DFT results

corundum-type V2O3 (R-3c), +2% uniaxial strain along [1-100], other dimensions held by PET-OMat-S (machine-learned potential) → strain energy 3.769 meV atom⁻¹, uniaxial tensile stress (negative in compression) 5.481 GPa
ordered Hf0.5Ti0.5MoO4 (P2/m), +1.5% strain along the [001] axis, no transverse cell relaxation by SevenNet-l3i5 (machine-learned potential) → strain energy 1.983 meV atom⁻¹, uniaxial tensile stress (negative in compression) 3.537 GPa
gold copper germanide Au2CuGe3 (P-3m1), +1.5% biaxial strain in (0001), no Poisson relaxation by MACE-MPA-0 (machine-learned potential) → strain energy 4.608 meV atom⁻¹, mean in-plane stress σ_∥ (positive = tensile) 2.506 GPa
La2Ru3Fe3Si4 (P2/m), -1.5% uniaxial strain along [010] by DFT (PBEsol) (remark: doubtful) → strain energy 1.907 meV atom⁻¹
6H-SiC, ε_biax = -2% in the (0001) plane by Tersoff (force field) → strain energy 15.97 meV atom⁻¹, mean in-plane stress σ_∥ (positive = tensile) -12.79 GPa
ordered PtGe0.125Si0.875 (Pm), ε_biax = -1.2% in the (001) plane by SevenNet-0 (machine-learned potential) → strain energy 1.806 meV atom⁻¹, mean in-plane stress σ_∥ (positive = tensile) -1.471 GPa
B3 BeSe, -3.6% strain along the [111] axis, no transverse cell relaxation by DFT (PBEsol) → strain energy 12.88 meV atom⁻¹, uniaxial tensile stress (negative in compression) -6.598 GPa
Mg2SnGeO4 (Cm), -3% uniaxial strain along [100] by rev-vdW-DF2 → strain energy 5.678 meV atom⁻¹, uniaxial tensile stress (negative in compression) -4.578 GPa